Calculations on Mn on Si's site in 4H-SiC [P63mc] (4H polytype, charge +1, spin 1, on the hexagonal site of Si, about C3v symmetry, nucleus: C with 4 Si at 1.88 to 1.89 Å, 4.74 Å from the atom with the most spin, mean of 6 alike) with r2SCAN on HSE06 geometries (remark: may be spin-contaminated; in a test radical the isotropic part was over 25% off the all-electron value) yield a carbon-13 contact hyperfine coupling of -0.38 MHz and a dipolar part of the ¹³C hyperfine interaction, (A∥ − A_iso)/2 of -0.37 MHz.
With rev-vdW-DF2//r2SCAN+rVV10, we obtain for the reaction Hf(NMe2)4 → Hf(NMe2)3* + NMe2* (Hf(NMe2)4 = tetrakis(dimethylamido)hafnium) on O-precovered Ru(0001) (θ = 0.25 ML, hcp hollows, 2×2 structure) (slab cell with a surface area of 1.01 nm²) (remark: not checked against measurements) a reaction energy before product desorption, relative to the separated reactants, with the surface annealed of -2.45 eV.
With CCSD(T)//ωB97X-D3(BJ), we obtain for gaseous CHClBr (name: bromochloromethyl radical) (remark: not checked against measurements) a vertical ionization potential of 8.40 eV, a vertical electron affinity (VEA) of 0.48 eV, an adiabatic electron affinity EA_ad of 1.57 eV and a vertical detachment energy of the anion of 2.60 eV.
With r²SCAN, we obtain for the point defect Au_Si in β-Si3N4 (net spin moment: 1 μB for charge -2, 0 μB for charge -3) (remark: such energies were too low in their lab check) an Eem^vert (e⁻ capture, initial q = -2) of 1.35 eV, a vertical optical transition energy for electron ionization at q = -3 of 3.21 eV, a vertical PL energy, valence band hole captured by the defect at q = -3 of 1.78 eV and a vertical optical ionization energy, hole to the valence band, initial charge state -2 of 3.64 eV.
With HSE06+D3(BJ), we obtain for an S vacancy with added 2 F near the interface of amorphous SiO2 on monolayer MoS2 (d = 1.5 Å from interface 1 into ML MoS2) (remark: one site in one model) a total spin magnetisation in charge state +1 of 1 Bohr magnetons and a largest Hirshfeld-projected spin on any one atom, an S atom, charge state +1 of 0.28 Bohr magnetons.
With r2SCAN+rVV10, we obtain for Ruddlesden-Popper Sr2TiO4 with 1 Sn for Ti in 4 formula units (stress-free, space group P4/m) (remark: not checked against measurements) a mean bond distance around Sr of 2.673 angstrom, a minimum first-shell bond length R_min of Sr of 2.425 angstrom, an effective coordination number of Sr of 8.5, a maximum displacement of strontium atoms from their ideal sites of 0.07 angstrom, a mean bond distance around Sn of 2.025 angstrom and a minimum first-shell bond length R_min of Sn of 2.007 angstrom.
Calculations on the point defect B_O in sinoite (Si2ON2) (each chemical potential set to the energy per atom of the pure element) with r2SCAN with HSE06 band edges (remark: not checked against measurements) yield an E_form (EF at midgap) of 8.89 eV and a most stable charge state with the Fermi level at midgap of 0.00 e.
With r2SCAN + SOC + Boltzmann transport with a constant relaxation time, we obtain for ZrPtGe [Pnma] (r2SCAN structure, axes b < a < c) (remark: the same calculation in r2SCAN missed its lab check on Hall coefficients for a constant mean free path; its Fermi surface is small, so slight doping could change this greatly) an ordinary RH (B ∥ a, B → 0, 295 K) of -202 ×10⁻¹⁰ m³/C, an initial slope dρ_H/dB of the ordinary Hall resistivity for B ∥ b at 295 K (negative if electron-like) of 73.3 ×10⁻¹⁰ m³/C, a low-field ordinary Hall coeff. (295 K, B ∥ c, n-type negative) of 177 ×10⁻¹⁰ m³/C and a direction-averaged ordinary low-field Hall coefficient RH at 295 K (negative for electrons) of 16.0 ×10⁻¹⁰ m³/C.
With r2SCAN+rVV10, we obtain for tetrakis(tert-butoxo)hafnium adsorbed on a full inhibitor layer of butanethiol (bound by BuSH + OH* → C4H9S* + H2O; 3.3 per nm²) on amorphous HfO2 surface bearing 6.7 OH groups per nm² (slab cell with a surface area of 1.19 nm²) (remark: not checked against measurements; crowded by its periodic images; one patch of a glass that a learned potential made) an E_ads of the molecule (negative = bound) of -1.06 eV.
Calculations on the gas-phase dissociative electron attachment e⁻ + TiCl3(OSiH3) → TiCl2(OSiH3) + Cl⁻ with CCSD(T)//ωB97X-D3(BJ) (remark: not checked against measurements; some of this molecule's thresholds have a large triples correction) yield an Eth (thermochemical, 0 K) of 0.54 eV.
With PBE0-D3(BJ)//ωB97X-D3(BJ), we obtain for the gas-phase dissociative ionization e⁻ + ZrCl3(SMe) → ZrCl2(SMe) + Cl⁺ + 2 e⁻ (remark: not checked against measurements) an Eth (thermochemical, 0 K) of 17.93 eV.
Calculations on Ga2O3 [C2/m] (β-gallia-type structure, axes b < c < a, β = 104°, in shear on (100) along [011], other stresses relaxed) with r²SCAN (remark: this method missed its lab check) yield a theoretical shear strength at the first true-stress peak of 17.7 GPa and a τ_ideal/G of 0.201.